DFT results

DFT (PBEsol) gives the band of the Ge-N stretch of N bonded to two C and Ge (mixed with the skeletal bend at N bonded to two C and Ge; one mode per cell) at the reacting site after the step Ge-H* + SiMe3(NMe2) → Ge-NMe2* + SiHMe3 on Ge(100)-(2×1)-H phase with all dimers doubly occupied as H–Ge–Ge–H (cell area 1.3 nm²) (remark: the product may have lower forms) a harmonic wavenumber of 545 cm-1.
RPA@PBEsol//r2SCAN+rVV10 gives SiH3(NMe2) adsorbed on hydroxylated monoclinic ZrO2(-111), with 4.5 bridging OH per nm² (molecular adsorbate, areal density 0.75 nm⁻²) (remark: not checked against measurements; a bond of the surface opens) an adsorption energy (negative if bound) of -1.58 eV.
binary-encounter-Bethe (BEB) theory on Hartree-Fock orbitals with an ωB97M-V threshold gives gaseous SiH(NMe2)2 (name: bis(dimethylamido)hydridosilicon) (remark: not checked against measurements) a total electron-impact ionization cross section at 8 eV of 0.280 Å², a total electron-impact ionization cross section at 10 eV of 0.735 Å², a total electron-impact ionization cross section at 12 eV of 1.50 Å², a total electron-impact ionization cross section at 15 eV of 2.98 Å², a total electron-impact ionization cross section at 20 eV of 6.91 Å² and a total electron-impact ionization cross section at 30 eV of 12.9 Å².
r2SCAN+rVV10 gives P21/c HfO2 with 6.25% of the cations replaced by Al, charge-balanced by O vacancies at 1.56% site concentration (coherent with the (111) plane of the polar phase at -2% biaxial strain, in its own most stable orientation, one SQS supercell (Hf30Al2O63)) (remark: not checked against measurements; the monoclinic phase is strongly distorted) a shortest edge of the pseudocubic cell of 5.001 Å, a middle edge of the pseudocubic cell of 5.134 Å and a longest edge of the pseudocubic cell of 5.308 Å.
ωB97M-V//ωB97X-D3(BJ) gives the gas-phase ligand exchange TiI4 + Al(CH3)3 → Ti(CH3)I3 + Al(CH3)2I a Eckart tunneling factor at the highest transition state (100 °C) of 1, a Eckart tunneling factor at the highest transition state (200 °C) of 1, a Eckart tunneling factor at the highest transition state (300 °C) of 1 and a Eckart tunneling factor at the highest transition state (400 °C) of 1.
r2SCAN+rVV10//rev-vdW-DF2 gives an adlayer of CH3O on the Si termination of NiSi2(111) (surface cell area 1.15 nm²) (remark: not checked against measurements; the surface itself rearranges) a mean formation energy per adsorbate (8.7 per nm², against CH4(g), H2O(g) and H2(g)) of 0.18 eV and a mean formation energy per adsorbate (9.5 per nm², against CH4(g), H2O(g) and H2(g)) of 0.27 eV.
PBEsol (partly with r2SCAN force constants) + T-matrix and Boltzmann transport predicts that O_{i} in β-Si3N4 (neutral defects at 1e20 cm⁻³) (remark: the same calculation in r2SCAN missed its lab check; this method makes the pure crystal's conductivity far too high) has a mean phonon-defect scattering rate (2 THz) of 0.24 ns⁻¹, a mean phonon-defect scattering rate (3 THz) of 2.7 ns⁻¹, a mean phonon-defect scattering rate (4 THz) of 4.8 ns⁻¹, a mean phonon-defect scattering rate (6 THz) of 63 ns⁻¹, a mean phonon-defect scattering rate (8 THz) of 84 ns⁻¹ and a mean phonon-defect scattering rate (12 THz) of 72 ns⁻¹.
HSE06 on r2SCAN geometries predicts that a Ga atom (bonded to 4 O; 3.25 Å from the defect) at an O vacancy (charge +2; the missing O was bonded to 2 In and 1 Ga; nearest metals Ga at 2.0 Å, Ga at 2.4 Å, In at 2.4 Å, In at 3.0 Å and Ga at 3.0 Å) in amorphous In-Ga-Zn oxide (In:Ga:Zn = 1:3:2) (remark: such values missed their lab check; a learned potential made the glass; includes a lasting rearrangement of the glass) has a quadrupole coupling C_Q of ⁷¹Ga of 27.5 MHz.